Computed values

- gaseous Rh(CO)(PF3)⁻, singlet, anion of: carbonyl(trifluorophosphine)rhodium: ωB97X-D3(BJ) zero-point energy EZP 0.470 eV, lowest harmonic wavenumber ν̃_min 18 1/cm, highest harmonic frequency ω_max 1969 1/cm
- hydroxylated monoclinic ZrO2(-111) facet bearing 4.5 bridging OH groups per square nanometer, reaction O-H* + Ru(tmm)(CO)3 → O-Ru(CO)3(tmm·H)* (Ru(tmm)(CO)3 = tricarbonyl(trimethylenemethane)ruthenium) at a full inhibitor layer of butanethiol (bound by BuSH + OH* → C4H9S* + H2O; 3.0 per nm²), less one molecule per cell,, 1.33 nm² cell: optB88-vdW//r²SCAN+rVV10 (remark: not checked against measurements; an unconfirmed saddle) transition-state level, with the zero of energy at the separated reactants 0.39 eV, ETS − EIS, with the adsorbed state as initial state (IS) 1.53 eV, change in transition-state energy on inhibition, inhibited minus uninhibited, most favourable site on each surface 0.27 eV
- gas-phase reaction InBr3 + H2S → InBr2(SH) + HBr: PBE0-D3(BJ) (remark: not checked against measurements) 298 K reaction enthalpy 35.5 kJ mol⁻¹, reaction entropy change at 298 K, 1 bar 8 J/(mol K)
- Mg-doped zinc-blende ZnO (66.7% of cations replaced), stress-free, one quasi-random Mg32Zn16O48 cell: HSE06 on r²SCAN+rVV10 geometries (remark: not checked against measurements) total energy relative to the wurtzite structure 49.9 meV per formula unit
- gaseous SiPhCl3, name: trichloro(phenyl)silane: ωB97M-V//ωB97X-D3(BJ) Cl 3p AO contribution to the excess-electron MO (optimized anion) 34 %, Si 3p AO contribution to the excess-electron MO (optimized anion) 31 %, Si 3s AO contribution to the excess-electron MO (optimized anion) 24 %, fraction of the relaxed anion's excess-electron orbital outside the occupied free-atom shells 4 %, RMS orbital radius of the additional electron in the relaxed negative ion 2.1 angstrom
- Cl_O defect in a-In-Ga-O (In/Ga = 1/2), at an O site originally bonded to Ga at 1.86 Å, Ga at 1.87 Å, Ga at 2.06 Å, Fermi level at the conduction band minimum, against ½Cl2 and ½O2: HSE06 (relaxed in HSE06) (remark: a learned potential made the glass; not checked against measurements; one site in one model; includes a lasting rearrangement of the glass) E^f (q = +1) 1.53 eV, E^f (q = -1) 3.10 eV
- H loss from cyclo[CH(CH2CH3)CH2CH2CH2CH2CH2]* to the surface, giving cyclo[C(CH2CH3)CH2CH2CH2CH2CH2]* + H*, on Ru(0001): RPBE//rev-vdW-DF2 (remark: the reactant is unbound in this method, so this means little) forward activation barrier from the adsorbed reactant 1.28 eV
- surface reaction SiBrI2_ads → SiI2_ads + Br_ads on C54-type TiSi2(131) terminated by both Si and Ti atoms (axis convention a < b < c): optB88-vdW//rev-vdW-DF2 (remark: the same calculation in rev-vdW-DF2 missed its lab check) forward activation barrier from the adsorbed reactant 0.13 eV
- MoO2Cl2/wz-ZnO(10-10), hydroxylated (terminal OH: 3.0 nm⁻², bridging OH: 3.0 nm⁻², H2O: 3.0 nm⁻²), coverage 0.75 per nm², intact: r²SCAN+rVV10 (remark: at best metastable, as a reacted form is lower in r2SCAN+rVV10; a bond of the surface opens) minimum Mo-O distance between adsorbate Mo and surface O 1.96 angstrom, shortest O-H···O hydrogen bond length, from surface H to acceptor O 1.71 angstrom, largest change in Mo-Cl bond length on adsorption 0.238 angstrom, largest change in Mo-O bond length on adsorption 0.044 angstrom
- clean W(110), reaction Si(nPr)(OMe)3 → C6H15O3Si* + H* (by C-H scission; Si(nPr)(OMe)3 = trimethoxy(propyl)silane), 1.13 nm² cell: r²SCAN+rVV10 C–H separation at the saddle point for the bond that breaks 1.46 angstrom, lower limit of the transition-state imaginary frequency 988 1/cm
- gaseous SnH3Et⁻, doublet, anion of: ethyltrihydridotin: ωB97X-D3(BJ) (remark: the ion is at best metastable) maximum integrated Hirshfeld spin density on one terminal H atom directly bound to the central Sn 0.21, Hirshfeld spin population on the ethyl ligand 0.03
- 2H-MoS2 (P63/mmc) with Nb on 2% of the Mo sites (3.7×10²⁰ cm⁻³), bulk layered crystal, periodic array of neutral dopants, at the undoped r2SCAN+rVV10 lattice, no spin-orbit coupling: TASK on r²SCAN+rVV10 geometries (remark: not checked against measurements) VBM position above EF 0.233 eV, energy difference between the conduction band edge and the Fermi level (Ec − EF) 1.428 eV
- second intermediate in the aqueous cleavage of the Si-O bond of Si(NH2)3-OSiH3 (a cluster model of silicon oxynitride) by HF2⁻, 3 further explicit waters, etchant at 1 mol/L, associative path; at this point: adduct: ωB97M-V/SMD//B3LYP-D4 bond order (Wiberg) of the Si–O linkage to the departing fragment 0.52, IAO-derived charge of the silicon center 1.79 e, IAO partial charge of the leaving oxygen atom -1.05 e, new-bond Si–F Wiberg index 0.44
- 4H-SiC(0001) surface functionalized with one OH at each top-layer Si site, C atom (in C8H25HfN4; bonded to 3 H and N; one of 8 alike) of reacted Hf(NMe2)4 (turned into C8H25HfN4 (with H from the slab, on O)), coverage 1.02 per nm²: PBEsol ΔSCF on r²SCAN+rVV10 geometries (remark: not checked against measurements; an idealized termination; other products may be lower) shift of the carbon 1s binding energy from that of carbon bonded to 3 H and one N in tetrakis(dimethylamino)hafnium vapour -0.50 eV
- Si(CH3)2(CHCH2)* dissociation into Si(CH3)(CHCH2)* and CH3* on Cu(111): r²SCAN+rVV10//rev-vdW-DF2 (remark: the same calculation in rev-vdW-DF2 missed its lab check) forward activation barrier from the adsorbed reactant 1.33 eV
- melt-quenched amorphous InGaZnO4 (quench rate 3 K/ps), In atom (bonded to 5 O; to 6 O without the defect; 2.70 Å from the defect) at an O vacancy (charge +2; the missing O was bonded to 3 In; nearest metals In at 2.3 Å, In at 2.6 Å, In at 2.7 Å, Ga at 2.8 Å and Ga at 3.1 Å): r²SCAN (remark: not checked against measurements; a learned potential made the glass; without the cell's charged background, about 0.2 eV higher per unit of positive charge; with the core hole its sign may differ) initial-state chemical shift of the In 1s binding energy from its mean in the defect-free film 0.10 eV, initial-state ΔBE(In 1s) vs. the same atom without the defect 0.12 eV
- one Sb atom on free-standing monolayer 1H-MoTe2 with two Te vacancies, one in each face and as close as they can be: r²SCAN+rVV10 (remark: not checked against measurements; leaving the opening costs more) penetration barrier through the sheet from the landing site 0.24 eV
- the reaction MoO2Cl2* → MoO2Cl* + Cl* on Mo(110) precovered with 10.7 O per nm², 1.12 nm² cell: r²SCAN+rVV10//rev-vdW-DF2 (remark: the same calculation in rev-vdW-DF2 missed its lab check on clean surfaces' barriers; the layer rearranges into a higher form than its reference, and a lower one may exist; an adsorbed state may be short-lived; it may split as it lands; the layer has a lower arrangement that the search missed; the barrier may be far too high, as the path may not begin at the reactant's lowest pose; no saddle was found on the path) energy of the highest point on the proposed path relative to the adsorbed reactant 1.06 eV
- electron-attachment-induced fragmentation of vapor-phase LaI2(OH) into LaI(OH)⁻ and neutral I: ωB97M-V//ωB97X-D3(BJ) (remark: not checked against measurements) reaction threshold energy from thermochemistry at 0 K 2.92 eV
- Si–Ge bond cleavage in SiH(GeH3)(SiH3)-GeH3 (a cluster model of SiGe) by F⁻ in aqueous solution, 3 further explicit waters, etchant at 1 mol/L, associative path: r²SCAN-D4/SMD//B3LYP-D4 (remark: this method missed its lab check; the change with temperature is unreliable; ωB97M-V's barriers for Ge and SiGe are far above those from measured etch rates) log10 of the pseudo-first-order Eyring rate constant per bond in s⁻¹ at 80 °C and 1 mol/L etchant -2.1
- gaseous InMe(NH2), name: amido(methyl)indium: PBE0-D3(BJ)//ωB97X-D3(BJ) (remark: not checked against measurements) ionisation energy (vertical) 7.32 eV, AIE 6.21 eV, EA (vertical) 0.97 eV
- gaseous HfCp2Me2, name: bis(cyclopentadienyl)dimethylhafnium: binary-encounter-Bethe (BEB) theory on Hartree-Fock orbitals with an ωB97M-V threshold (remark: not checked against measurements; its ionization threshold is unsure; Hartree-Fock's electronic state may differ from DFT's) peak total electron-impact ionisation cross-section 31.6 Å², electron ionization (EI) cross-section peak energy 72 eV
- aluminium nitride [P6_3mc, No. 186], ordered substitutional alloy with Y occupying 1/6 of the Al sites, wurtzite structure, neutral Al5YN6 cell of symmetry P31m, in tension along [0001], other stresses relaxed: RPBE true tensile stress at 1% strain 2.50 GPa, true tensile stress at 2.5% strain 6.29 GPa, true tensile stress at 5% strain 12.5 GPa, true tensile stress at 7.5% strain 18.3 GPa, true tensile stress at 10% strain 23.3 GPa, true tensile stress at 12.5% strain 26.7 GPa
- the gas-phase dissociative electron attachment e⁻ + InH(OMe) → InH + OCH3⁻: B2GP-PLYP-D3(BJ)//ωB97X-D3(BJ) (remark: not checked against measurements) reaction threshold energy from thermochemistry at 0 K 0.33 eV
- beta-trisilicon tetranitride, N_i center, net spin 1 μB at charge 0 and 0 μB at charge -1, in a metastable form at charge 0: r²SCAN (remark: such values missed their lab check) effective vibrational energy ħΩ of the charge 0 state along the 0/-1 configuration coordinate 44 meV, lattice relaxation energy in charge state -1, starting from the relaxed structure of charge state 0 1.56 eV, Huang–Rhys factor for lattice relaxation after the charge-state change 0 → -1, evaluated in charge state -1 30, effective vibrational energy ħΩ of the charge -1 state along the 0/-1 configuration coordinate 48 meV, emission linewidth at 0 K for electron capture by the 0 charge state 0.68 eV
- CaPd2Al3 [P6/mmm, No. 191], r2SCAN structure: HSE06 + Boltzmann transport with a constant mean free path (remark: not checked against measurements) orbital contribution to the transverse MR ratio (3-axis avg., B·λ = 100 T·nm) 8.3 %, orbital contribution to the transverse MR ratio (3-axis avg., B·λ = 1000 T·nm) 130 %, orbital magnetoresistance with field parallel to current (average of three axes, B times mean free path = 100 T nm) 3.4 %, orbital magnetoresistance with field parallel to current (average of three axes, B times mean free path = 1000 T nm) 37 %
- As on a Si site at the Σ5 (310)[001] symmetric tilt grain boundary of CaF2-type CoSi2, most stable site, one solute atom per 0.89 nm²: r²SCAN minimum As-Co distance from the solute 2.24 angstrom, minimum As-Si distance from the solute 2.41 angstrom, Bader charge on the As solute atom -0.84 e, volume of the Voronoi polyhedron around the As solute 16.0 Å3
- amorphous mixed oxide of indium, gallium and zinc in the atomic proportions 2:2:1, In atom (bonded to 6 O at 2.09 to 2.30 Å), defect-free, quenched sample 8: HSE06 on r²SCAN geometries (remark: such values missed their lab check, which had only other elements; a learned potential made the glass) QCC C_Q for In-115 -202 MHz
- amorphous SiO2 with one OH group per six Si atoms (Si36O75H6 model), one N2 molecule, at one cell's lowest site, centred 3.08 Å from the nearest atom of the undisturbed glass, closest contact N to H 2.91 Å: r²SCAN+rVV10 (remark: not checked against measurements; the glass is a bond-switching model) E(host + dissolved gas) − E(host) − E(free gas) -0.27 eV, zero-point correction to the dissolution energy 0.03 eV
- BF3 + BCl3 → BClF2 + BCl2F (gas-phase ligand exchange): ωB97X-D3(BJ) ΔSTS (298 K, 1 bar, singlet, step 2 of 2, vs. separated reactants) -160.1 J/(mol K), zero-point energy contribution to the transition-state enthalpy relative to the separated reactants (singlet pathway, step 2 of 2) 0.0 kJ mol⁻¹
- monoclinic hafnium(IV) oxide [P2_1/c, No. 14], As_Hf center, charge -2, spin 1/2, about C1 symmetry, nucleus: O with 3 Hf at 2.05 to 2.15 Å, 2.95 Å from the atom with the most spin: HSE (remark: this charge is never the stable one) p-projected spin magnetization within the atom's PAW sphere 0.008 electrons
- neutral C atom interacting with a neutral Cr atom in vacuum, lowest electronic state found, classical scattering by the repulsive part of the potential, by centre-of-mass energy: scalar-relativistic CCSD(T) (remark: not checked against measurements) transport cross section at 100 eV 1.84 Å², transport cross section at 300 eV 1.08 Å², transport cross section at 1000 eV 0.483 Å², transport cross section at 3000 eV 0.194 Å²